Crystal & System & Functional & Remark & Result \\
\hline
fragmentation of surface-bound MoO$_2$(NH$_3$)Br into surface-bound MoO$_2$Br and NH$_3$ on the (001) face of beta-Mo$_2$N terminated by molybdenum and nitrogen & - & optB88-vdW//rev-vdW-DF2 & the same calculation in rev-vdW-DF2 missed its lab check & E$_a$ from the adsorbed reactant 0.67 eV \\
CH$_3$C(CH$_2$)O* fragmentation step giving CH$_3$CO* + CH$_2$* on an Cu(111) slab & - & optB88-vdW//rev-vdW-DF2 & the same calculation in rev-vdW-DF2 missed its lab check & E$_a$ from the adsorbed reactant 1.65 eV \\
surface reaction CH$_3$CCH(ads) → CH$_3$CC(ads) + H(ads) on NiAl(110) (Al/Ni termination, Al precoverage 12.8 nm⁻²) & 0.94 nm² cell & optB88-vdW//rev-vdW-DF2 & the same calculation in rev-vdW-DF2 missed its lab check on clean surfaces' barriers & E$_a$ from the adsorbed reactant 1.79 eV; reverse activation barrier from the separately adsorbed products 1.11 eV; transition-state energy relative to the gas-phase reactant -0.02 eV; difference in gas-referenced transition-state energy between the covered and clean surfaces (covered − clean) 0.49 eV \\
dissociation of SiCl$_2$OC(CH$_3$)(CHC(CH$_3$)(O))* into acac* and SiCl$_2$* on Ru/Si-terminated RuSi(110) (CsCl structure) & acac: acetylacetonate & RPBE//rev-vdW-DF2 & - & E$_a$ from the adsorbed reactant 1.09 eV \\
dissociation of adsorbed MoO$_2$Br$_2$ into adsorbed MoOBr$_2$ and O on Mo(321) & - & optB88-vdW//rev-vdW-DF2 & the same calculation in rev-vdW-DF2 missed its lab check; it probably has a faster way to split; further bonds break past the saddle & E$_a$ from the adsorbed reactant 0.22 eV; transition-state energy relative to the gas-phase reactant -6.16 eV \\
the reaction Al(C2H5)(EtCp)* → Al(C2H5)* + (EtCp)* on Al-terminated RuAl(100) & - & r2SCAN+rVV10//rev-vdW-DF2 & the same calculation in rev-vdW-DF2 missed its lab check & E$_a$ from the adsorbed reactant 0.72 eV \\
the reaction CH2NH2* → CHNH2* + H* on Ru(10-11) & - & RPBE//rev-vdW-DF2 & - & E$_a$ from the adsorbed reactant 0.36 eV \\
the reaction AlH2Cl* → AlH2* + Cl* on Al-terminated θ-CuAl2(001) & - & rev-vdW-DF2 & this method missed its lab check & E$_a$ from the adsorbed reactant 0.25 eV; transition-state energy relative to the gas-phase reactant -1.51 eV \\
the reaction CHC* → C2* + H* on Ni-terminated δ-Ni2Si(100) (axes b < a < c) & - & rev-vdW-DF2 & this method missed its lab check & E$_a$ from the adsorbed reactant 0.85 eV \\
TaHCl$_4$_ads → TaCl$_4$_ads + H_ads on aluminum-terminated Al$_3$Ta(110) & - & rev-vdW-DF2 & this method missed its lab check & E$_a$ from the adsorbed reactant 0.32 eV \\
C$_2$H$_2$* → 2 CH* on Zn-precovered Ir(111) (15.5 Zn/nm²) & 1.03 nm² cell & r2SCAN+rVV10//rev-vdW-DF2 & the same calculation in rev-vdW-DF2 missed its lab check on clean surfaces' barriers; the saddle has no imaginary mode on a rigid slab & E$_a$ from the adsorbed reactant 2.25 eV; reverse activation barrier from the separately adsorbed products 0.33 eV; transition-state energy relative to the gas-phase reactant 1.16 eV \\
the reaction SiHCH3* → SiCH3* + H* on Si-terminated TiSi(210) (axes b < c < a) & - & r2SCAN+rVV10//rev-vdW-DF2 & the same calculation in rev-vdW-DF2 missed its lab check & E$_a$ from the adsorbed reactant 0.66 eV \\
SiH$_2$CH$_2$CHCH$_2$_ads → SiHCH$_2$CHCH$_2$_ads + H_ads on silicon-terminated CoSi$_2$(111) & - & RPBE//rev-vdW-DF2 & - & E$_a$ from the adsorbed reactant 0.27 eV \\
dissociation of adsorbed BHCl$_2$ into adsorbed BCl$_2$ and H on Rh(211) & - & RPBE//rev-vdW-DF2 & - & E$_a$ from the adsorbed reactant 0.14 eV; transition-state energy relative to the gas-phase reactant -0.96 eV \\
the reaction SiBr3* → SiBr2* + Br* on Si-terminated tetragonal MoSi2(112) & - & RPBE//rev-vdW-DF2 & the saddle has no imaginary mode on a rigid slab; the saddle is mainly another motion than the bond's breaking & E$_a$ from the adsorbed reactant 0.45 eV \\
SiCl$_2$I(ads) → SiCl$_2$(ads) + I(ads) on Si-terminated RhSi(011) (MnP type, axes b < a < c) & - & optB88-vdW//rev-vdW-DF2 & the same calculation in rev-vdW-DF2 missed its lab check & E$_a$ from the adsorbed reactant 0.02 eV \\
CH$_3$C(O)$_2$CHC(CH$_3$)O* fragmentation step giving CH$_3$C(CH)O* + CH$_3$C(O)O* on an Ni(111) slab & - & RPBE//rev-vdW-DF2 & - & E$_a$ from the adsorbed reactant 0.18 eV \\
elementary step SiClI* → SiI* + Cl* on the Si-terminated (011) surface of IrSi (axes b < a < c) & - & r2SCAN+rVV10//rev-vdW-DF2 & the same calculation in rev-vdW-DF2 missed its lab check & E$_a$ from the adsorbed reactant 0.49 eV \\
decomposition of chemisorbed or physisorbed Ti(NH$_3$)I$_2$ to surface-bound Ti(NH$_2$)I$_2$ and H on N/Ti-terminated TiN(100) & - & optB88-vdW//rev-vdW-DF2 & the same calculation in rev-vdW-DF2 missed its lab check & E$_a$ from the adsorbed reactant 0.59 eV \\
reaction chain-C6* → CCCCC* + C* on Al/Ir-terminated IrAl(110) & chain-C6: a chain of bare carbon atoms & r2SCAN+rVV10//rev-vdW-DF2 & the same calculation in rev-vdW-DF2 missed its lab check & E$_a$ from the adsorbed reactant 2.04 eV \\
reaction Co(acac)3* → Co(CH3C(O)CHC(CH2)O)(acac)2* + H* on Co/Si-terminated CoSi(100) & acac: acetylacetonate & optB88-vdW//rev-vdW-DF2 & the same calculation in rev-vdW-DF2 missed its lab check & E$_a$ from the adsorbed reactant 0.82 eV; transition-state energy relative to the gas-phase reactant -1.50 eV \\
CH$_2$CH_ads → CH$_2$C_ads + H_ads on silicon-terminated NbSi$_2$(10-12) & - & optB88-vdW//rev-vdW-DF2 & the same calculation in rev-vdW-DF2 missed its lab check; the barrier may be far too high, as the path may not begin at the reactant's lowest pose & E$_a$ from the adsorbed reactant 0.80 eV \\
dissociation step *CCHCHCC → *CHCC + *CHC on the (110) facet of CoAl terminated by both Al and Co & - & r2SCAN+rVV10//rev-vdW-DF2 & the same calculation in rev-vdW-DF2 missed its lab check; the slab's lower magnetic state isn't used & E$_a$ from the adsorbed reactant 1.53 eV \\
cleavage of bromine from surface-bound SiBrCl, with SiCl and Br both staying adsorbed, on C54-TiSi$_2$(111) terminated by silicon & - & RPBE//rev-vdW-DF2 & the saddle has no imaginary mode on a rigid slab; the saddle is mainly another motion than the bond's breaking & E$_a$ from the adsorbed reactant 0.62 eV \\